| formula | symmetry | case | method | remark | average in-plane normal stress (+ tensile, − compressive) [GPa] |
|---|---|---|---|---|---|
| cubic ZnO$_2$ | - | -4.5% equibiaxial strain in (001) | DFT-PBEsol | - | -14.85 |
| α-SnS | - | +1.5% equibiaxial strain in (001) | SCAN+rVV10 | - | 0.503 |
| Al$_3$GaN$_3$As | P3m1 | -0.8% equibiaxial strain in (0001) | DFT-r2SCAN | doubtful: the k-mesh, or the interpolation on it, may be too coarse | -2.364 |
| Ga$_2$Zn$_2$O$_5$ | R3m | (10$\bar{1}$0) plane strained biaxially by +3%, remaining dimensions unchanged | DFT-r2SCAN | - | 10.43 |
| Ga$_2$InBSb$_3$P | Cm | +2% equibiaxial strain in (010) | SOGGA | - | 2.333 |
| ReBa$_2$H$_7$ | Cm | (001) plane strained biaxially by +1.6%, remaining dimensions unchanged | PET-OMat-S (machine-learned potential) | - | 1.186 |
| W$_2$SrO$_6$ | C2/m | (001) plane strained biaxially by -1.5%, remaining dimensions unchanged | DFT-PBEsol | - | -5.499 |
| Lu$_4$Ba$_3$O$_9$ | R3 | +2.4% equibiaxial strain in (10$\bar{1}$0) | DFT-PBEsol | - | 4.984 |
| Zn$_2$MgSrF$_8$ | Cmmm | +2.4% equibiaxial strain in (001) | r2SCAN+D4 | - | 3.381 |
| In$_4$N$_2$PSb | P3m1 | -1% equibiaxial strain in (0001) | DFT-HSE06 | - | -1.418 |
| ZrTe | P4/nmm | -2.4% biaxial strain in the (001) plane | rVV10 | - | -4.829 |
| WSe$_3$ | Pm$\bar{3}$m | +1.6% equibiaxial strain in (001) | vdW-DF-cx | - | 2.501 |
| Ga$_2$CS | I$\bar{4}$2d | (100) plane strained biaxially by -3.6%, remaining dimensions unchanged | DFT-PBEsol | - | -10.88 |
| CuAg$_3$Cl$_4$ | I$\bar{4}$2m | (100) plane strained biaxially by +3.6%, remaining dimensions unchanged | TM | - | 2.535 |
| Ga$_3$AgBa | I4mm | +2.4% equibiaxial strain in (001) | OFR2 | - | 1.724 |
| Al$_2$Ru$_3$W | P4/mmm | +1% equibiaxial strain in (100) | PET-OMat-S (machine-learned potential) | - | 3.142 |